[r²SCAN] KNa₃Ag₂As₂ in Pm, monoclinic: K 3p PDOS per atom integrated over occupied states = 6.0, barycentre of the filled part of the K 3p band referenced to the valence band edge Ev = -14.17 eV, Ag 4d PDOS per atom integrated over occupied states = 9.8, barycentre of the filled part of the Ag 4d band referenced to the valence band edge Ev = -4.23 eV, As 4s PDOS per atom integrated over occupied states = 1.8, barycentre of the filled part of the As 4s band referenced to the valence band edge Ev = -9.82 eV
[r²SCAN] MgGaSnS4 in Imma: plasma frequency = 2.92 eV, Fermi velocity vF (rms) = 5.39 ×10⁵ m/s, ρ·λ = 32.1 ×10⁻¹⁶ Ω m², lowest plasma frequency ωp = 2.29 eV, maximum plasma energy ħω_p = 3.52 eV, resistivity–mean free path product along the best axis = 23.1 ×10⁻¹⁶ Ω m²
[r²SCAN] ScNi₄Pt in F-43m, cubic: smallest nickel–nickel separation d_min = 2.35 Å, NN Ni–Pt separation = 2.78 Å, NN Sc–Ni separation = 2.78 Å
[r²SCAN] La2InN3 in C2/c: average Bader volume per La atom = 20.2 Å³, average Bader volume per In atom = 15.2 Å³, average Bader volume per N atom = 16.2 Å³
[r²SCAN] YScHf₂As₄ in P2/m, monoclinic: (ρλ)_max (worst transport axis) = 17.0 ×10⁻¹⁶ Ω m²
[r2SCAN+rVV10] BaSrSb4 in Pm: real part of the relative permittivity at 633 nm = 9.7, imaginary part of the relative permittivity at 633 nm = 14
[r²SCAN] Sc2FeAl3 in R-3m: real part of the relative permittivity at 633 nm = 0.47, imaginary part of the relative permittivity at 633 nm = 16
[r²SCAN] BaAu₁₀In in Pmmm, orthorhombic: In 5p PDOS per atom integrated over occupied states = 1.9, In 5p-band center vs. EF (occupied states) = -3.68 eV
[r²SCAN] Rb₂LiNd(BO₃)₂ in Pbcm, orthorhombic: Rb 4p PDOS per atom integrated over occupied states = 5.9, barycentre of the filled part of the Rb 4p band referenced to the valence band edge Ev = -9.35 eV, Nd 5d PDOS per atom integrated over occupied states = 1.2, barycentre of the filled part of the Nd 5d band referenced to the valence band edge Ev = -2.39 eV, B 2p PDOS per atom integrated over occupied states = 1.1, barycentre of the filled part of the B 2p band referenced to the valence band edge Ev = -3.69 eV
[r²SCAN] Sc₂MgPt in P4/mmm, tetragonal: magnitude of the Mg quadrupole coupling constant = 4.31 MHz, highest Mg NQR frequency = 1.29 MHz
[r2SCAN+rVV10] C24H30O18P6Tb2 in P-1 (remark: 4f levels left out): energy above the convex hull = 87 meV/atom, ρ_calc = 2.25 g/cm3
[r²SCAN] NiAuSn in F-43m: Ni-3d N(EF) per eV per Ni atom = 0.63, Au-5d N(EF) per eV per Au atom = 0.13, Sn-5s N(EF) per eV per Sn atom = 0.087, Sn-5p N(EF) per eV per Sn atom = 0.46
[r²SCAN] SrLaRh₅As₂ in P4/mmm, tetragonal: ΔEf = -0.7 eV atom⁻¹
[r²SCAN] TbNb6Sn6 in P6/mmm: N(EF) including spin-orbit coupling = 0.17 per eV per atom
[r²SCAN] Zr9O2N4 in P-3c1: Zr-4d N(EF) per eV per Zr atom = 0.48, O-2p N(EF) per eV per O atom = 0.10, N-2p N(EF) per eV per N atom = 0.096
[HSE] Sr₇Ge₃N₂ in Cmmm, orthorhombic: calculated band-gap energy = 0.0 eV
[r²SCAN] ZrNi₂Ga₄ in Pnma, orthorhombic: Fermi-level density of states = 0.40 per eV per atom
[r2SCAN+U] FrCo(SO₄)₂ in P-1, triclinic: NN S–O separation = 1.46 Å, NN Co–O separation = 1.92 Å, NN Fr–O separation = 3.15 Å
[r²SCAN] Ta₃ReRu in P4/mmm, tetragonal: bare Drude plasma energy = 4.20 eV, smallest principal value of unscreened ħω_p = 2.44 eV, ħω of the lowest plasmon = 16.16 eV, solar energy absorption of an opaque layer = 41 %, daylight transmittance of a 10 nm film = 17 %, hyperbolic spectral bandwidth Δ(ħω) = 0.00 eV
[r2SCAN+U] Sr₂CoTeO₆ in P2₁/c, monoclinic: effective mass of electrons along the crystallographic b axis = 0.40 m₀, effective mass of electrons at an angle of 27° to the normal of the (100) plane = 0.45 m₀, electron effective mass at 27° from the c axis = 0.46 m₀
[r²SCAN] VMn₃Rh₄ in Pmmm, orthorhombic: optical reflectivity R at 450 nm = 56 %, optical reflectivity R at 550 nm = 60 %, optical reflectivity R at 633 nm = 61 %, optical reflectivity R at 650 nm = 62 %
[r²SCAN] Sr5Pb4 in Pnma: average Bader volume per Sr atom = 23.4 Å³, average Bader volume per Pb atom = 55.3 Å³
[r2SCAN+rVV10] Cs₂TeBr₄Cl₂ in I4/mmm, tetragonal: energy above the convex hull = 4 meV/atom, cohesive energy per atom = 2.77 eV atom⁻¹, ρ_calc = 4.23 g/cm3, spin-orbit-corrected formation energy per atom = -1.363 eV atom⁻¹
[r2SCAN+rVV10] Sn₄Bi₂Sb in R-3m, rhombohedral: Vzz(Bi) = 1.48 ×10²¹ V/m², electric field gradient asymmetry η at the bismuth nucleus = 0.00, magnitude of the Bi quadrupole coupling constant = 15.1 MHz, highest Bi NQR frequency = 2.51 MHz